The (100) surface of SrGa2O4 [P21/c] was studied in r²SCAN, where its surface energy σ equals 1.10 J/m^2.
The (102) surface of Cd6In [P4/mmm] was studied in r²SCAN, where its surface energy σ equals 0.42 J/m^2.
Within r²SCAN, the (31-1) surface of Ti2CuSi2 [C2/m] is found to have a surface energy σ of 1.90 J/m^2.
Within r²SCAN, the (041) surface of La2Pt4Al3 [Cmce] is found to have a surface energy σ of 1.24 J/m^2.
The (201) surface of Ca4ZnO5 [C2/m] was studied in r²SCAN, where its surface energy σ equals 0.89 J/m^2.
The (0001) surface of Li2UCl6 [P-31m] was studied in r²SCAN, where its surface energy σ equals 0.10 J/m^2.
Within r²SCAN, the (110) surface of Sr3SiO [Pnma] is found to have a surface energy σ of 0.82 J/m^2.
Within r²SCAN+rVV10, the (210) surface of zinc-blende CaTe (remark: perhaps lowered by a distortion) is found to have a surface energy σ of 0.53 J/m^2.
Within r²SCAN, the (331) surface of KPt2 [Fd-3m] is found to have a surface energy σ of 1.01 J/m^2.
The (110) surface of NiGeTeO6 [P42nm] was studied in r²SCAN+U, where its surface energy σ equals 1.27 J/m^2.
Within r²SCAN, the (310) surface of Na5Gd4Si4O16F [I-4] is found to have a surface energy σ of 1.10 J/m^2.
The (111) surface of La2NiPtO6 [P21/c] was studied in r²SCAN, where its surface energy σ equals 1.46 J/m^2.
Within r²SCAN+rVV10, the (10-12) surface of Sc3Zr2Sb3 [P63/mcm] is found to have a surface energy σ of 1.43 J/m^2.
The (100) surface of Heusler Co2FeSn was studied in r²SCAN, where its surface energy σ equals 1.67 J/m^2.
The (010) surface of SiS [Cmc21] was studied in r²SCAN+rVV10, where its surface energy σ equals 0.13 J/m^2.
Within r²SCAN, the (010) surface of KAlTi3O8 [Cm] is found to have a surface energy σ of 1.46 J/m^2.
The (110) surface of Cu2BeSnTe4 [I-4] was studied in r²SCAN+rVV10 (remark: may be polar), where its surface energy σ equals 0.56 J/m^2.
The (20-1) surface of Dy2O2(SO4) [C2/c] was studied in r²SCAN, where its surface energy σ equals 0.83 J/m^2.
Within r²SCAN, the (0001) surface of Sr3Pd2P3 [P-62m] is found to have a surface energy σ of 0.97 J/m^2.
Within r²SCAN+rVV10, the (10-3) surface of Bi3SbSe6 [P21/m] is found to have a surface energy σ of 0.28 J/m^2.
The (101) surface of CuGa2AsTe2 [I-4m2] was studied in r²SCAN+rVV10 (remark: may be polar), where its surface energy σ equals 0.68 J/m^2.
Within r²SCAN+rVV10, the (101) surface of La2Te [Pnma] is found to have a surface energy σ of 0.77 J/m^2.
The (010) surface of V5S8 [C2/m] was studied in r²SCAN, where its surface energy σ equals 0.67 J/m^2.
Within r²SCAN, the (31-1) surface of Y3HfN4 [C2/m] is found to have a surface energy σ of 1.24 J/m^2.
Within r²SCAN, the (010) surface of Mg4TiN4 [P-1] is found to have a surface energy σ of 1.62 J/m^2.
Within r²SCAN, the (100) surface of Zr4Os2N [Fd-3m] is found to have a surface energy σ of 2.33 J/m^2.
Within r²SCAN, the (110) surface of SiS2 [Fd-3m] is found to have a surface energy σ of 0.33 J/m^2.
The (210) surface of Rh3CdB [Pm-3m] was studied in r²SCAN, where its surface energy σ equals 1.98 J/m^2.
The (001) surface of Fe4AlGe [C2/m] was studied in r²SCAN, where its surface energy σ equals 1.62 J/m^2.
Within r²SCAN, the (100) surface of AgMgGaTe3 [Cm] (remark: may be polar) is found to have a surface energy σ of 0.36 J/m^2.
The (011) surface of Sc9Ni5Ge8 [Immm] (no spin) was studied in r²SCAN, where its surface energy σ equals 1.49 J/m^2.
The (110) surface of LaEr2Si4 [Immm] was studied in r²SCAN, where its surface energy σ equals 1.11 J/m^2.